Calculated properties

trigonal Zn₂STe [No. 156], ordered P3m1 structure with 38% unlike-atom pairs by PBEsol+U (remark: doubtful: it includes the strain energy of another functional's geometry) -> energy measured from that of the P3m1 ordering with an unlike-pair fraction of 25% 2.374 meV per atom
trigonal W₂SeTe₃ [No. 156], at 4.5 GPa by PBE+D3(BJ) (remark: without LO-TO splitting) -> maximum zone-center phonon frequency (no LO-TO splitting) 283 cm⁻¹
L10 TiGa [P4/mmm], +0.8% biaxial strain in the (001) plane by SevenNet-0 (machine-learned potential) (remark: without LO-TO splitting) -> maximum zone-center phonon frequency (no LO-TO splitting) 202 cm⁻¹
orthorhombic BaCrSTe [No. 25] by DFT-PBE -> net spin moment 1.00 μ_B/atom